When orthorhombic Li₄Bi₃ [Pmmm] is calculated with r2SCAN meta-GGA, the spectral bandwidth of optical hyperbolicity is 0.99 eV, the metric chroma (C*) is 5, the L* colour parameter is 80, the redness (a*) is 5, the yellowness (b*) is -3 and the smallest principal plasma frequency ħω_p is 3.24 eV. When tetragonal Ba₂ZnN₂ [I4/mmm] is calculated with strained cells' levels (r2SCAN, without spin-orbit coupling), the electron deformation potential is 3.9 eV. We ran phonons at Γ and the response to a field (r2SCAN+rVV10) on ZnSb2 [Pna21] (temperature: 600, bands: hse06, carriers: electrons, doping: 19) and found that its low-frequency dielectric constant used as input to AMSET is 13.5 and its effective polar phonon frequency in energy units is 19 meV. We ran r2SCAN+U on monoclinic Fe₂TiO₅ [C2/c] and found that its shear modulus μ is 89 GPa and its Young modulus is 233 GPa.